First-principles data

Cs₂IrClBr₅ (I4mm), Cl_Br× (site 2 of 2), 36-atom cell by DFT-HSE06 -> spin polarisation near the Fermi level -78.32 %, net spin moment of the cell 4 μB, largest spin moment on one atom 0.679 μB
Mn₂SeSO₈ (Amm2) by PBEsol0 -> magnetic moment 0.8 μB per atom
Ag₂ZnAsS₄ (I4̄), Ge_As, 1 in 4 by MACE-MPA-0 (machine-learned potential) -> substitution energy -1.5 eV
NiAs-type PtSn by rVV10 -> density of states within about 0.4 eV of the Fermi level 0.426 states/eV per atom
NaCl-type InAs, Cu_In, 1 in 16 by DFT-r2SCAN -> density of states within about 0.4 eV of the Fermi level 0.522 states/eV per atom
FeTeO₃F (P2₁/c), (001) surface plane, 12.3 Å film by DFT-PBEsol (remark: not the ground state) -> largest spin moment on one atom 3.722 μB
La3PdSn3Ge2 (P31m) by DFT-PBEsol -> density of states within about 0.4 eV of the Fermi level 0.610 states/eV per atom
Au6Cu5 (Immm) by DFT-PBEsol -> elastic Debye temperature 219.7 K
Au₃Ag₂In (P2/m), (001) surface plane, 12.8 Å film by DFT-HSE06 (remark: doubtful: the k-mesh, or the interpolation on it, may be too coarse) -> density of states within about 0.2 eV of the Fermi level 0.220 states/eV per atom
ZrTiB₄ (P6/mmm), (112̄0) surface plane, 4.6 Å film by DFT (LDA) (remark: doubtful: it includes the strain energy of another functional's geometry) -> surface energy 4.1 J/m²
WRhPtNi (I4̄m2), (100) surface plane, 5.7 Å film by DFT-PBEsol -> work function 5.1 eV
B2 CoAl (Pm3̄m), Cd_Al, 1 in 16 by DFT-r2SCAN -> substitution energy 2.7 eV
Sn2S3Te (P3m1) by r²SCAN+rVV10 -> density of states within about 0.4 eV of the Fermi level 0.199 states/eV per atom
B2 PdAl (Pm3̄m), Pt_Al, 1 in 16 by DFT-PBEsol -> density of states within about 0.4 eV of the Fermi level 0.298 states/eV per atom
Pd₇AuAl₈ (Cm) by DFT-r2SCAN -> mean distance from Au to its 10 nearest neighbours 2.790 Å, mean distance from Pd to its 10 nearest neighbours 2.757 Å
SiSn (C2), Bi_Sn (site 3 of 5), 1 in 15 by DFT-HSE06 (remark: doubtful: it includes the strain energy of another functional's geometry) -> substitution energy 1.1 eV
ZrNiSi₂ (Cmcm), (001) surface plane, 5.7 Å film by BEEF-vdW -> density of states within about 0.2 eV of the Fermi level 0.659 states/eV per atom
MgYAlGe2 (P3m1), (11-20) surface, 8.5 Å film by MVS -> computed smallest direct gap 0.862 eV
MgCd2Zn3S6 (Cm), Hg substituting for Zn (site 1 of 3), 1 in 9 by DFT-r2SCAN -> computed widest gap near the Fermi level 2.125 eV, computed gap between filled and empty levels 2.125 eV
Zn₄S₂SeTe (I4̄), Liᵢ×, 32-atom cell by DFT-HSE06 -> computed widest gap near the Fermi level 2.462 eV, computed gap between filled and empty levels 0.000 eV
MgCd₂SSe₂ (P3m1) by PET-OMat-S (machine-learned potential) (remark: without LO-TO splitting) -> highest zone-center phonon 261 cm⁻¹
AlSnS2 (I4/mcm), (100) surface, 3.9 Å film by DFT-PBEsol -> surface energy 0.2 J/m²
Mg₄CuIn (C2/c), Sn_Mg (13-fold site), 1 in 16 by MS1 (remark: doubtful: it includes the strain energy of another functional's geometry) -> substitution energy 0.1 eV
HfMoN2 (Pnma), (010) surface, 7.5 Å film by r²SCAN+SOC (remark: doubtful: it includes the strain energy of another functional's geometry) -> surface energy 2.4 J/m²